{"formula": "adsorbate-free Ru(0001)", "case": "surface Ru atom (bonded to 9 Ru, and to O and C of the adsorbate; level with the adsorbate-free surface's top heavy atom; one of 2 alike) beside the adsorbed product of the step W(CO)6 → W(CO)5* + CO*, coverage 0.99 per nm²", "xc": "RPBE ΔSCF on r2SCAN+rVV10 geometries", "remark": "its lab check passed, but had no case like this; the product may have lower forms", "core-level Ru 3d5/2 binding energy (from the Fermi level, calibrated to one measured line) [eV]": 279.86, "core-level Ru 3d5/2 binding-energy shift (relative to the substrate's own line) [eV]": -0.13}
{"formula": "adsorbate-free Mo(110)", "case": "Ru atom (bonded to 5 O, and to 2 Mo of the surface) of intact adsorbed Ru(acac)3, coverage 0.65 per nm²", "xc": "PBEsol ΔSCF on r2SCAN+rVV10 geometries", "remark": "its lab check passed, but had no case like this; partly dissociated, with a bond stretched by over 18%; its calibration, in a metal, may not carry over; at best metastable, as a reacted form is lower; less sure for a transition metal in a compound", "core-level Ru 3d5/2 binding energy (from the Fermi level, calibrated to one measured line) [eV]": 280.23}
{"formula": "adsorbate-free (100) surface of Si0.5Ge0.5 with p(2×2)-ordered tilted dimers", "case": "Ru atom (bonded to 8 C, and to Si and Ge of the surface) of intact adsorbed RuCp2, coverage 0.82 per nm²", "xc": "r2SCAN ΔSCF on r2SCAN+rVV10 geometries", "remark": "its lab check passed, but had no case like this; one random arrangement of the alloy; partly dissociated, with a bond stretched by over 18%; its calibration, in a metal, may not carry over; less sure for a transition metal in a compound", "core-level Ru 3d5/2 binding energy (from the vacuum level of the adsorbate-free surface, calibrated to one measured line) [eV]": 285.51}
{"formula": "α-cristobalite SiO2 (101) with silanol number α_OH = 4.9 nm⁻² (single silanols)", "case": "Ru atom (in CHO2Ru; bonded to 2 O, and to 2 O of the surface) of the adsorbed product of the step O-Ru(C5H5)* + HCOOH → O-Ru(O2CH)* + CpH (earlier: RuCp2 binds at O-H and loses Cp as CpH), coverage 0.61 per nm²", "xc": "HSE06 ΔSCF on r2SCAN+rVV10 geometries", "remark": "its lab check passed, but had no case like this; its calibration, in a metal, may not carry over; the product may have lower forms; about the mean of a spin-split line; less sure for a transition metal in a compound", "core-level Ru 3d5/2 binding energy (from the vacuum level of the adsorbate-free surface, calibrated to one measured line) [eV]": 288.11}
{"formula": "(-111)-oriented monoclinic HfO2 with a hydroxylated surface holding 2.3 terminal OH, 2.3 bridged OH and 2.3 H2O per square nanometre", "case": "Ru atom (bonded to 4 O, and to 2 O of the surface) of intact adsorbed RuO4, coverage 0.76 per nm²", "xc": "r2SCAN ΔSCF on r2SCAN+rVV10 geometries", "remark": "its lab check passed, but had no case like this; its calibration, in a metal, may not carry over; a bond of the surface opens; less sure, as electrons probably drifted into a level that the hole pulls down; functionals disagree widely; less sure for a transition metal in a compound", "core-level Ru 3d5/2 binding energy (from the vacuum level of the adsorbate-free surface, calibrated to one measured line) [eV]": 292.17}
{"formula": "bare cubic TaN(100), distorted", "case": "Ru atom (bonded to 4 O, and to N of the surface) of intact adsorbed RuO4, coverage 0.65 per nm²", "xc": "PBEsol ΔSCF on r2SCAN+rVV10 geometries", "remark": "its lab check passed, but had no case like this; the thin slab distorts; the surface is metastable, as it has a lower form; partly dissociated, with a bond stretched by over 18%; may be in another magnetic state; the slab is probably too thin, so it may be 0.4 eV off; its calibration, in a metal, may not carry over; a bond of the surface opens; less sure for a transition metal in a compound", "core-level Ru 3d5/2 binding energy (from the Fermi level, calibrated to one measured line) [eV]": 279.61}
{"formula": "amorphous Al2O3 with 7.2 OH per nm²", "case": "Ru atom (in a molecule with no bond to the surface; bonded to 10 C) of intact adsorbed RuCp2, coverage 0.90 per nm²", "xc": "PBEsol ΔSCF on r2SCAN+rVV10 geometries", "remark": "its lab check passed, but had no case like this; one small patch, and a learned potential made the glass; the surface is metastable, as it has a lower form; its calibration, in a metal, may not carry over; less sure for a transition metal in a compound", "core-level Ru 3d5/2 binding energy (from the vacuum level of the adsorbate-free surface, calibrated to one measured line) [eV]": 285.14}